DFT results

Within DFT (r2SCAN), MnO in R-3m (-1% biaxial strain in the (0001) plane) is found to have a total magnetic moment per atom of 0.0 μB/atom. Li4VCO6 in C2 was studied in DFT (PBEsol), where its volume equals 10 Å^3/atom. A 2D slab of WO2 was studied in DFT-LDA, where its computed band gap equals 1.4 eV. Within DFT (r2SCAN), CuCo2 in I4/mcm is found to have a near-Fermi-level density of states (DOS, window half-width ≈ 0.2 eV) of 0.898 states/eV per atom, a spin polarization near the Fermi level of -68.57 % and a largest on-site spin moment of 1.917 Bohr magnetons. In2LaSiGe in I4mm was studied in SevenNet-0 (machine-learned potential), where its lowest optical phonon frequency at Γ (imaginary shown as negative) equals 31.25 cm⁻¹. Within DFT (PBEsol), MnFe2Pt4Pd5 in Pmmm is found to have a near-Fermi-level density of states (DOS, window half-width ≈ 0.4 eV) of 0.929 states/eV per atom, a spin polarization near the Fermi level of -23.85 % and a largest on-site spin moment of 3.758 Bohr magnetons. A 2D slab of Mg3CdO4 was studied in WC (remark: doubtful), where its electron affinity χ equals 2.8 eV. PbLiP in P4_2/mmc was studied in DFT (PBEsol), where its incompressibility equals 39 GPa. A 2D slab of CrCoS2Br2 was studied in AM05, where its computed band gap equals 0.0 eV. H2O in P4_2nm was studied in DFT-LDA (remark: doubtful), where its reciprocal of the direction-averaged inverse hole effective mass equals 1.815 m₀. ZnMg2O3 in P-3m1 (+0.5% biaxial strain in the (11-20) plane) was studied in HSE06@PBE, where its computed smallest direct gap equals 4.999 eV. Si2GeSn in Pmm2 was studied in PBE0, where its computed smallest direct gap equals 1.552 eV. Within DFT-LDA, Co2VGe in Fm-3m (at 12 GPa) is found to have a total magnetic moment per atom of 0.5 μB/atom. SnFeF4 in Cmmm was studied in DFT (PBEsol) (remark: doubtful: the gap is so narrow that the bands may be inverted), where its m_e* equals 0.68 m₀. Ta2LuScO8 in P2 (-1.5% uniaxial strain along [001]) was studied in DFT (PBEsol), where its m_e* equals 1.75 m₀. Within DFT (r2SCAN), Sn8CuSb in C222 (remark: doubtful) is found to have a near-Fermi-level density of states (DOS, window half-width ≈ 0.2 eV) of 0.524 states/eV per atom.